Computed values

Task: estimate the r2SCAN result for the (101) facet of NdMgSn in I4/mmm, no. 139 (outermost layer Nd, subsurface Sn).
Answer: workfunction 2.6 eV

Task: estimate the r2SCAN result for the (110) facet of Pt$_{5}$P$_{2}$ in C2/c, no. 15 (outermost layer Pt, subsurface Pt and P).
Answer: workfunction 5.2 eV

Q: What does r2SCAN give for the (001) facet of Sr$_{3}$YMg$_{4}$ in P4/mmm, no. 123 (outermost layer Mg, subsurface Sr)?
A: The workfunction is 3.4 eV.

Q: What does r2SCAN give for the (31-3) surface of PtIn in C2/m (ending in In over In and Pt5In)?
A: The workfunction is 4.6 eV.

Q: What does r2SCAN give for the (111) facet of C15b MgCu$_{4}$Sn (outermost layer Sn, subsurface Cu)?
A: The workfunction is 4.7 eV.

Q: What does r2SCAN give for the (110) facet of Bi$_{2}$FeSbO$_{8}$ in Cmmm, no. 65 (outermost layer a half-occupied layer of Bi, subsurface 2 O)?
A: The workfunction is 4.8 eV.

Q: What does r2SCAN give for the (100) facet of Ag$_{3}$Sb in Pmmn, no. 59 (outermost layer Ag$_{3}$Sb, subsurface Ag$_{3}$Sb)?
A: The workfunction is 4.3 eV.

Task: estimate the r2SCAN result for the (001) facet of BaIrZnGa$_{2}$ in P4/mmm, no. 123 (outermost layer BaZn, subsurface IrGa$_{2}$).
Answer: workfunction 3.0 eV

Q: What does r2SCAN give for the (0001) facet of Pt$_{3}$CuAg$_{2}$ in P$\bar{3}$m1, no. 164 (outermost layer Pt, subsurface Cu)?
A: The workfunction is 5.7 eV.

Task: estimate the r2SCAN result for the (100) surface of YScPt2Ga4 in Amm2 (ending in half a plane of YPt over Ga).
Answer: workfunction 3.2 eV

Task: estimate the r2SCAN result for the (100) surface of SrNiSi3 in I4mm (ending in SrNiSi3 over SrNiSi3).
Answer: workfunction 3.7 eV

Task: estimate the r2SCAN result for the (101) facet of LaIrGe$_{3}$ in I4mm, no. 107 (outermost layer La, subsurface Ge).
Answer: workfunction 2.3 eV

Q: What does r2SCAN give for the (001) facet of Ti$_{4}$ZnGa$_{3}$ in Fmmm, no. 69 (outermost layer ZnGa, subsurface 2 Ti)?
A: The workfunction is 4.4 eV.

Task: estimate the r2SCAN result for the (021) surface of ScCo6Al5 in Cmmm (ending in half a plane of Sc over Co).
Answer: workfunction 3.6 eV

Q: What does r2SCAN give for the (100) facet of VW$_{2}$Mo$_{5}$ in I4/mmm, no. 139 (outermost layer a half-occupied layer of Mo, subsurface VW$_{2}$Mo)?
A: The workfunction is 3.6 eV.

Task: estimate the r2SCAN result for the (001) facet of BaCaCoN$_{2}$ in C2/m, no. 12 (outermost layer Ba, subsurface N) (remark: The ionisation energy lies outside the usual range, so it may be wrong).
Answer: workfunction 1.7 eV